Computed values

amorphous SiO2 with 4.1 OH per nm², HfCl4 adsorbed on a full inhibitor layer of butyl(dimethylamino)dimethylsilane (bound by SiMe2(nBu)(NMe2) + H* → SiC6H15* + C2H7N; 2.1 per nm²), less one molecule per cell,, 1.45 nm² cell, gas at 10 Pa | transition-state theory on optB88-vdW//r2SCAN+rVV10 (remark: not checked against measurements; one patch of a glass that a learned potential made; the slab has a lower form; with estimated vibrations) | log10 of the equilibrium fractional coverage by the intact molecule, ignoring reactions (250 °C): -3.6